First-principles data

DFT (r2SCAN) predicts that Sc$_{4}$S$_{4}$TeSe (Imm2) has a density of 2.675 g/cm³, a mean distance to the nearest neighbour of 2.500 Å, a lattice constant a of 7.347 Å, a lattice constant b of 7.457 Å, a lattice constant c of 11.66 Å and a mean distance from the Sc site to its 4 nearest neighbours of 2.513 Å.